According to DFT-r2SCAN, PbCd2NpO6 (space group R3, No. 146) has a magnetic moment per atom of 0.00 μ_B/atom.